Computed values

Within r²SCAN, PdFeScZr (I4/mmm, tetragonal) is found to have a density of 7.230 g/cm³, a mean distance to the nearest neighbour of 2.776 Å, a lattice constant a of 4.583 Å, a lattice constant c of 13.05 Å, a mean distance from Zr to its 13 nearest neighbours of 2.966 Å and a mean distance from Sc to its 13 nearest neighbours of 2.965 Å.
Within r2SCAN-L, In2SnPd (Cmmm, orthorhombic) is found to have a computed band gap of 0.0 eV.
ordered Hg0.5Zn0.5S0.5Se0.5 (P6_3mc, hexagonal) was studied in PBEsol, where its formation energy equals -0.4 eV per atom.
AlB2-type ScB2 (P6/mmm, hexagonal) was studied in PET-OMAD-S (machine-learned potential) (remark: without LO-TO splitting), where its highest zone-center phonon equals 766 cm⁻¹.
Within r²SCAN, BaGa2O4 (Fd-3m) is found to have a formation energy of -2.1 eV per atom.
Within r²SCAN, CuAu-ordered Ga0.5Al0.5As (-1.5% (100) biaxial strain) is found to have an energy relative to the unstrained cell of 5.466 meV/atom and a mean in-plane stress, positive in tension of -2.526 GPa.
Within PBEsol, Cu3As (Pm-3m) is found to have a lowest optical phonon at the zone centre (negative if imaginary) of -106.8 cm⁻¹ and a birefringence (extraordinary less ordinary index) of 0.000.
AgBiSeS (P3m1, trigonal) was studied in AM05, where its volume equals 25 Å³ per atom.
Within PBEsol, AgCuHgSnS4 (I-4) (+1.5% biaxial strain in the (100) plane, other dimensions held) is found to have an energy relative to the unstrained cell of 4.294 meV/atom and a mean in-plane stress, positive in tension of 1.990 GPa.
Within SevenNet-l3i5 (machine-learned potential), RuGe2 (I4/mcm, tetragonal) is found to have a volume of 16 Å³ per atom.
Within PBEsol, Sc4Sb3Se (Pmm2) is found to have a density of states within about 0.2 eV of the Fermi level of 0.429 states/eV per atom, a shear modulus (Hill average) of 42.83 GPa, a Young's modulus (Hill average) of 107.7 GPa, a Poisson's ratio (Hill average) of 0.257, a longitudinal speed of sound in a polycrystal of 4.909 km/s and a transverse speed of sound in a polycrystal of 2.807 km/s.
ordered AlP0.5Sb0.5 (R3m, rhombohedral) (at p = 1 GPa) was studied in HSE06, where its computed band gap equals 1.1 eV.
NiPtY2 (P4/mmm, tetragonal) was studied in HSE06, where its computed band gap equals 0.0 eV.
Sn5Si7 (Cm, monoclinic) (at p = 1.5 GPa) was studied in r²SCAN, where its volume equals 27 Å³ per atom.
InCaO2Cl (C2/m, monoclinic) was studied in PBEsol, where its volume equals 18 Å³ per atom.
NbScSr2O6 (C2/m, monoclinic) was studied in PBEsol, where its volume equals 13 Å³ per atom.